Simulation summary

compound  system  theory  remark  core-level N 1s binding-energy shift (relative to N bonded to 3 H in gaseous NH3) [eV]  initial-state part of the N 1s shift (relative to N bonded to 3 H in gaseous NH3) [eV]  final-state (screening) part of the N 1s shift (relative to N bonded to 3 H in gaseous NH3) [eV]
α-cristobalite SiO2(101) surface with 4.9 single silanol groups per nm²  N atom (in Cl2H2NSi; bonded to 2 H and Si; accepting an H bond from O, donating an H bond to O) of the adsorbed product of the step O-SiCl3* + NH3 → O-SiCl2(NH2)* + HCl (earlier: SiCl4 binds at O-H and loses Cl as HCl), coverage 0.61 per nm²  r2SCAN ΔSCF on r2SCAN+rVV10 geometries  not checked against measurements; the product may have lower forms  -0.50  1.30  -1.80